Simulation summary

Formula; Space group; Case; Method; Remark; Result
monolayer of MoS2; -; one impact of a neutral 25 eV Ne atom, incident along the normal, on a line that passes 1.44 Å from S at the top and 1.89 Å from S at the top, slab at 0 K, depths below the host's highest atom, negative above it; r2SCAN molecular dynamics; one trajectory, not a mean; "kinetic energy of the slab (at 212.9 fs) 11.29 eV; kinetic energy of the slab (at 424.9 fs) 11.25 eV"
silicon-I; -; substitutional selenium dopant complexed with a substitutional gold dopant, in its lowest form at each charge; DD-r2SCAN; -; "relaxation volume (charge 0) 8.3 Å³; slope of the formation energy with tensile biaxial strain in the (001) plane (charge 0, minimum over orientations) -110 meV/%; slope of the formation energy with tensile biaxial strain in the (001) plane (charge 0, maximum over orientations) -43 meV/%; slope of the formation energy with tensile strain under uniaxial stress along [110] (charge 0, minimum over orientations) -74 meV/%; slope of the formation energy with tensile strain under uniaxial stress along [110] (charge 0, maximum over orientations) 8 meV/%"
an intermediate of the gas-phase reaction Hf(CH3O)3Cp + cyclo[NHSiH2NHSiH2] → Hf(NHSiH2NHSiH2OCH3)(CH3O)2Cp; -; "singlet, with both the old and the new bonds, off the path; second reactant: a molecular model of a silazane ring of two Si; surface modeled: silicon nitride"; ωB97M-V//ωB97X-D3(BJ); "not checked against measurements; a structure keeps a stray imaginary mode"; enthalpy at 298 K relative to the separated reactants -90.1 kJ/mol
bare Co(0001) surface; -; Al atom (bonded to 3 Cl, and to Co of the surface) of intact adsorbed AlCl3, coverage 1.19 per nm²; r2SCAN+rVV10; at best metastable, as a reacted form is lower; "bond length Al-Cl 2.19 Å; bond length Al-Co (to the surface) 2.28 Å; height above the adsorbate-free surface's top heavy atom 2.1 Å"
α-cristobalite SiO2 (101) with silanol number α_OH = 4.9 nm⁻² (single silanols); -; "C atom (in C2H8NOSi; bonded to 3 H and N; one of 2 alike) of the adsorbed product of the step O-SiH(NMe2)2* + H2O → O-SiH(NMe2)(OH)* + HNMe2 (earlier: SiH(NMe2)3 binds at O-H and loses NMe2 as HNMe2), coverage 0.61 per nm²"; HSE06 ΔSCF on r2SCAN+rVV10 geometries; "not checked against measurements; the product may have lower forms"; core-level C 1s binding-energy shift (relative to C bonded to 3 H and N in gaseous SiH(NMe2)3) 0.17 eV
a Ga vacancy near the interface of Al2O3 on Ga-terminated GaAs(001); -; 0.8 Å into the GaAs from interface 1, the upper cation-terminated (001) face of GaAs against Al2O3, at a site bonded to 2 As + 2 O, Fermi level at the VBM of GaAs, against α-Ga; HISS; "one site in one model; includes a wider rearrangement of the stack; not converged with the cell's size; a hybrid's energy for a metal is a doubtful reference; not checked against measurements"; formation energy (charge +1) 3.38 eV
amorphous gallium zinc oxide with an atomic Ga:Zn ratio of 1:2; -; "O atom (bonded to 2 Ga and 1 Zn; 2.75 Å from the defect) at an O vacancy holding two H (charge 0; as two H on metals; the missing O was bonded to 4 Zn; nearest metals Zn at 1.6 Å, Zn at 1.8 Å, Zn at 2.3 Å, Zn at 2.6 Å and Zn at 3.4 Å)"; LAK on r2SCAN geometries; "such values missed their lab check; a learned potential made the glass; the sign means little, as η is near 1"; quadrupole coupling C_Q of ¹⁷O 4.77 MHz
clean monoclinic HfO2(001); -; ordered monolayer of the thiol C6HF5S (R-SH → RS* + H*, R = pentafluorophenyl, H* on a surface anion); r2SCAN+rVV10 on rev-vdW-DF2 geometries; "not checked against measurements; the surface may rebuild to a lower form; a small difference, which magnifies errors; at one density or more, includes a rearrangement of the surface; at one density or more, the reference surface relaxed to a lower form"; reaction energy per added molecule (on going from 1.90 to 2.53 per nm², negative if favourable) -2.1 eV
cubic boron nitride; -; manganese-for-boron substitution, charge -1, spin 5/2, about Td symmetry, nucleus: B with 4 N at 1.56 to 1.57 Å, 4.42 Å from the atom with the most spin, mean of 12 alike; HSE06; in a test radical the isotropic part was over 25% off the all-electron value; "principal ¹¹B hyperfine value (smallest in size) -0.21 MHz; principal ¹¹B hyperfine value (middle in size) -0.28 MHz; principal ¹¹B hyperfine value (largest in size) 0.56 MHz; core-polarization part of the isotropic ¹¹B hyperfine coupling -0.01 MHz"
Nb (niobium metal); No. 229; Mn_Nb at the 71° mixed 1/2⟨111⟩ dislocation, Burgers vector 1/2⟨111⟩, line along ⟨111⟩, glide plane (110), one defect per 8.5 Å of line; PBEsol; -; "distance from Mn to its nearest atom (in the bulk) 2.74 Å; Löwdin charge of Mn (in the bulk) 0.33 e"
cubic zinc sulphide; -; hydrogen interstitial defect complexed with a missing zinc atom, charge -1, C3v symmetry, atom: the defect's H, with 1 S as neighbours; r2SCAN; -; "on-site force constant (stiffest axis, with all other atoms held) 22.5 eV/Å²; on-site force constant (middle axis, with all other atoms held) 1.14 eV/Å²; on-site force constant (softest axis, with all other atoms held) 1.13 eV/Å²; harmonic zero-point energy with H less that with D 64 meV"
magnesium aluminum oxide spinel; No. 227; tin-for-aluminum substitution; r2SCAN with HSE06 band edges; this method missed its lab check; "highest stable charge 1 e; lowest stable charge -1 e"
first transition state in the aqueous cleavage of the Si-O bond of SiF3-OZr(OH)3 (a cluster model of a silicate of Zr) by water (helped by H3PO4); -; "3 further explicit waters, etchant at 1 mol/L, associative path; at this point: Si-O forms and 2 H transfers"; ωB97M-V/SMD//B3LYP-D4; -; "Si-O Wiberg bond order (bond to the leaving group) 0.75; intrinsic atomic orbital charge on the central Si 2.01 e; intrinsic atomic orbital charge on the leaving O -0.92 e; Si-O Wiberg bond order (forming bond) 0.45"
single Ca atom on freestanding 1T-HfSe2 monolayer with one Se vacancy in the top Se layer; -; -; r2SCAN+rVV10; "not checked against measurements; may not be converged"; "barrier to pass through the sheet from where it lands (from above) 3.30 eV; barrier to pass through the sheet from where it lands (from below) 2.99 eV"
F on O's site in a stack of monoclinic HfO2(010) between TiN(001) electrodes with 7.5 more O per nm²; -; 4.5 Å from the electrode's outer plane at interface 1, in the monoclinic HfO2, at a site bonded to 3 Hf, 9.4×10¹³ per cm²; r2SCAN; "one site in one model; includes a wider rearrangement of the stack; not checked against measurements"; formation energy at the electrode's Fermi level (against F2 molecules and O2 molecules) -0.47 eV
the reaction SiCl4* → SiCl3* + Cl* on Si-terminated tetragonal MoSi2(112) precovered with 6.5 Br per nm²; -; 1.24 nm² cell; optB88-vdW//rev-vdW-DF2; "the same calculation in rev-vdW-DF2 missed its lab check on clean surfaces' barriers; the layer has a lower arrangement that the search missed; the surface itself rearranges; the layer rearranges into a higher form than its reference, and a lower one may exist"; energy of the transition state relative to the gas-phase reactant 1.28 eV